Simulation summary

r²SCAN+U run on triclinic NiPt12O16 in No. 2 finished: electron occupation of the 3d subshell per nickel atom = 8.2, centre of gravity of the occupied Ni 3d states with respect to the Fermi energy = -4.29 eV, electron occupation of the 5d subshell per platinum atom = 8.1, centre of gravity of the occupied Pt 5d states with respect to the Fermi energy = -3.41 eV, electron occupation of the 2p subshell per oxygen atom = 4.9, centre of gravity of the occupied O 2p states with respect to the Fermi energy = -5.09 eV
r²SCAN run on tetragonal Ni2AuGa in No. 123 finished: electron occupation of the 4p subshell per gallium atom = 2.4, centre of gravity of the occupied Ga 4p states with respect to the Fermi energy = -4.41 eV
r²SCAN run on tetragonal Ta2Pd9Ga in No. 123 finished: electron occupation of the 5d subshell per tantalum atom = 3.6, centre of gravity of the occupied Ta 5d states with respect to the Fermi energy = -4.09 eV, electron occupation of the 4d subshell per palladium atom = 9.2, centre of gravity of the occupied Pd 4d states with respect to the Fermi energy = -4.01 eV, electron occupation of the 4s subshell per gallium atom = 1.3, centre of gravity of the occupied Ga 4s states with respect to the Fermi energy = -6.89 eV
r²SCAN run on tetragonal Ba2Au5Ga in No. 107 finished: electron occupation of the 4p subshell per gallium atom = 2.6, centre of gravity of the occupied Ga 4p states with respect to the Fermi energy = -3.25 eV
r²SCAN run on orthorhombic La3NiCu2 in No. 62 finished: electron occupation of the 5d subshell per lanthanum atom = 2.4, centre of gravity of the occupied La 5d states with respect to the Fermi energy = -1.73 eV, electron occupation of the 4f subshell per lanthanum atom = 0.2, centre of gravity of the occupied La 4f states with respect to the Fermi energy = -1.58 eV, electron occupation of the 3d subshell per nickel atom = 8.8, centre of gravity of the occupied Ni 3d states with respect to the Fermi energy = -1.88 eV
r²SCAN run on V2GeC in P63/mmc finished: electron occupation of the 3d subshell per vanadium atom = 3.9, centre of gravity of the occupied V 3d states with respect to the Fermi energy = -2.83 eV, electron occupation of the 4s subshell per germanium atom = 1.4, centre of gravity of the occupied Ge 4s states with respect to the Fermi energy = -9.19 eV, electron occupation of the 4p subshell per germanium atom = 2.9, centre of gravity of the occupied Ge 4p states with respect to the Fermi energy = -3.89 eV
r²SCAN run on tetragonal Fe2Pt in No. 141 finished: electron occupation of the 3d subshell per iron atom = 6.6, centre of gravity of the occupied Fe 3d states with respect to the Fermi energy = -3.05 eV, electron occupation of the 5d subshell per platinum atom = 9.1, centre of gravity of the occupied Pt 5d states with respect to the Fermi energy = -3.98 eV
r²SCAN+rVV10 run on monoclinic NaVO2(IO3)2·H2O in No. 4 finished: electron occupation of the 3d subshell per vanadium atom = 3.0, barycentre of the filled part of the V 3d band referenced to the valence band edge E_v = -2.84 eV, electron occupation of the 1s subshell per hydrogen atom = 0.4, barycentre of the filled part of the H 1s band referenced to the valence band edge E_v = -6.54 eV, electron occupation of the 5p subshell per iodine atom = 2.2, barycentre of the filled part of the I 5p band referenced to the valence band edge E_v = -5.11 eV
r²SCAN run on rhombohedral FrTl(SeO4)2 in No. 148 finished: electron occupation of the 6s subshell per thallium atom = 0.7, barycentre of the filled part of the Tl 6s band referenced to the valence band edge E_v = -5.54 eV, electron occupation of the 6p subshell per thallium atom = 0.7, barycentre of the filled part of the Tl 6p band referenced to the valence band edge E_v = -4.03 eV, electron occupation of the 4p subshell per selenium atom = 1.4, barycentre of the filled part of the Se 4p band referenced to the valence band edge E_v = -4.92 eV
r²SCAN run on NbV2Pd9 in P4/mmm finished: electron occupation of the 4d subshell per niobium atom = 4.0, centre of gravity of the occupied Nb 4d states with respect to the Fermi energy = -3.47 eV, electron occupation of the 3d subshell per vanadium atom = 3.6, centre of gravity of the occupied V 3d states with respect to the Fermi energy = -1.94 eV, electron occupation of the 4d subshell per palladium atom = 9.3, centre of gravity of the occupied Pd 4d states with respect to the Fermi energy = -3.37 eV
r²SCAN run on tetragonal VNi4Pt4 in No. 139 finished: electron occupation of the 3d subshell per vanadium atom = 3.8, centre of gravity of the occupied V 3d states with respect to the Fermi energy = -3.09 eV, electron occupation of the 3d subshell per nickel atom = 8.8, centre of gravity of the occupied Ni 3d states with respect to the Fermi energy = -2.12 eV, electron occupation of the 5d subshell per platinum atom = 9.0, centre of gravity of the occupied Pt 5d states with respect to the Fermi energy = -3.91 eV
r²SCAN+rVV10 run on orthorhombic Rb3K4O2I3 in No. 71 finished: electron occupation of the 4p subshell per rubidium atom = 6.0, barycentre of the filled part of the Rb 4p band referenced to the valence band edge E_v = -11.61 eV, electron occupation of the 3p subshell per potassium atom = 6.0, barycentre of the filled part of the K 3p band referenced to the valence band edge E_v = -14.53 eV, electron occupation of the 2p subshell per oxygen atom = 5.4, barycentre of the filled part of the O 2p band referenced to the valence band edge E_v = -0.60 eV
r²SCAN run on hexagonal Ni2Zn3In in No. 191 finished: electron occupation of the 3d subshell per nickel atom = 9.0, centre of gravity of the occupied Ni 3d states with respect to the Fermi energy = -1.82 eV, electron occupation of the 3d subshell per zinc atom = 10, centre of gravity of the occupied Zn 3d states with respect to the Fermi energy = -7.86 eV, electron occupation of the 5s subshell per indium atom = 1.4, centre of gravity of the occupied In 5s states with respect to the Fermi energy = -6.14 eV
r²SCAN+rVV10 run on hörnesite (Mg3(AsO4)2·8H2O) finished: electron occupation of the 2p subshell per oxygen atom = 5.1, barycentre of the filled part of the O 2p band referenced to the valence band edge E_v = -2.74 eV
r²SCAN+rVV10 run on monoclinic AgHgCdCl5 in No. 15 finished: electron occupation of the 3p subshell per chlorine atom = 5.6, barycentre of the filled part of the Cl 3p band referenced to the valence band edge E_v = -2.32 eV
r²SCAN run on monoclinic NaNb3Te4O16 in No. 11 finished: electron occupation of the 4d subshell per niobium atom = 2.5, barycentre of the filled part of the Nb 4d band referenced to the valence band edge E_v = -4.09 eV, electron occupation of the 5s subshell per tellurium atom = 1.4, barycentre of the filled part of the Te 5s band referenced to the valence band edge E_v = -8.10 eV, electron occupation of the 5p subshell per tellurium atom = 1.8, barycentre of the filled part of the Te 5p band referenced to the valence band edge E_v = -4.51 eV